Simulation summary

Calculations on SrPbFeNbO6 (space group F-43m, no. 216) with DFT (PBEsol) (remark: not the ground state) yield a density of states within about 0.2 eV of the Fermi level of 0.238 states/eV per atom, a spin polarisation near the Fermi level of 10.99 % and a largest spin moment on one atom of 3.724 μB.
Calculations on CoBiSe (space group Pmn21, no. 31) with DFT (PBEsol) yield a density of states within about 0.2 eV of the Fermi level of 0.427 states/eV per atom, a shear modulus (Hill average) of 61.12 GPa, a Young's modulus (Hill average) of 154.4 GPa, a Poisson's ratio (Hill average) of 0.263, a longitudinal speed of sound in a polycrystal of 4.358 km/s and a transverse speed of sound in a polycrystal of 2.472 km/s.